r2SCAN with spin–orbit coupling run on thallium palladium selenide (Tl2PdSe2) [Pbam], mobile electrons (remark: The undoped crystal's own electrons and holes change the coefficient by 10 μV/K or more up to 10²⁰ per cm³ at 300 K, up to 10²¹ at 600 K and up to 10²¹ at 900 K, and the second set's often at heavier doping and lower temperature too. Those values hang on the overlap, and on giving electrons and holes the same relaxation time. r2SCAN can close a real gap. HSE06 gives these bands a gap of 0.11 eV) finished: thermopower S with 1e+18 carriers/cm³ at 300 K = -46 uV/K, thermopower S with 1e+19 carriers/cm³ at 300 K = -48 uV/K, thermopower S with 1e+20 carriers/cm³ at 300 K = -65 uV/K, thermopower S with 1e+21 carriers/cm³ at 300 K = -59 uV/K